First-principles data

When triclinic ScTi₅N₄(11̄1) surface (space group P1̄) is calculated with r²SCAN, the surface formation energy is 2.40 J m⁻².
When monoclinic Ga₂TaSbO₈ (space group P2/c) (carriers: electrons) is calculated with HSE, the smallest principal electron effective mass (HSE06) is 0.33 m0, the largest principal electron effective mass (HSE06) is 0.87 m0, the assured m*_DOS,e (HSE06) is 0.46 m0, the HSE06 Fermi surface complexity factor for electrons is 1, the assured electron complexity factor (HSE06) is 1 and the minimum same-k energy spacing from the lowest conduction band to the next near the conduction band minimum in HSE06 is 0.60 eV.